Computed values

Q: What does r2SCAN give for the (0001) surface of LaNiCuAl (R3m) (ending in Cu over Al)?
A: The work function Φ is 4.4 eV.

Task: estimate the r2SCAN result for a (1 1 0)-oriented surface of LaCu7O12 (Im-3) (terminated by 2 O, with O beneath).
Answer: work function Φ 6.2 eV

Task: estimate the r2SCAN result for a (1 1 0)-oriented surface of Hf3Zn3N (Fd-3m) (Zn-terminated, with N (out of ZnN), 2 Hf and Hf2Zn3N beneath).
Answer: work function Φ 4.2 eV

Q: What does r2SCAN give for a (0 1 1)-oriented surface of CaLaCo2Ge4 (Amm2) (Ca-terminated, with Ge beneath)?
A: The work function Φ is 3.2 eV.

Task: estimate the r2SCAN result for the (101) surface of SrCa2Zn4 (Immm) (ending in half a plane of Sr over Ca).
Answer: work function Φ 2.6 eV

Q: What does r2SCAN give for a (10-11)-oriented surface of Cu2Cr3GeS8 (R-3m) (Cu-terminated, with 4 S beneath)?
A: The work function Φ is 6.3 eV.

Q: What does r2SCAN give for a (1 0 0)-oriented surface of CuMnTeO6 (P42nm) (terminated by 3 O, with CuMnTe beneath)?
A: The work function Φ is 7.1 eV.

Q: What does r2SCAN give for a (1 1 1)-oriented surface of NaCl-type cerium mononitride (N-terminated, with Ce beneath)?
A: The work function Φ is 4.5 eV.

Task: estimate the r2SCAN result for a (10-10)-oriented surface of WRh3 (P63/mmc) (terminated by 2 Rh, with WRh beneath).
Answer: work function Φ 4.8 eV

Task: estimate the r²SCAN+rVV10 result for the (001) surface of Hg3Bi4Sb2 (P-1) (ending in Sb over Hg2Bi3).
Answer: work function Φ 4.1 eV

Task: estimate the r2SCAN result for a (11-20)-oriented surface of ScPtIn (P-62m) (terminated by 2 In, with 3 Pt beneath).
Answer: work function Φ 4.0 eV

Q: What does r2SCAN give for a (10-11)-oriented surface of Mg4PdPt2Ag (R-3m) (Mg-terminated, with Pt, Mg and Pd beneath)?
A: The work function Φ is 3.6 eV.

Q: What does r2SCAN give for the (001) surface of Hf2Pt3 (I4/mmm) (ending in half a plane of Pt over Hf)?
A: The work function Φ is 4.3 eV.

Task: estimate the r2SCAN result for a (1 1 0)-oriented surface of orthorhombic cobalt diselenide (Pnnm) (Se-terminated, with Se and 2 Co beneath).
Answer: work function Φ 5.7 eV

Q: What does r2SCAN give for a (0001)-oriented surface of SrNi2Rh3 (P6/mmm) (SrNi2-terminated, with 3 Rh beneath)?
A: The work function Φ is 3.5 eV.

Task: estimate the r2SCAN result for a (1 1 1)-oriented surface of D03-ordered Fe3Co (Fe-terminated, with Fe and Co beneath).
Answer: work function Φ 3.7 eV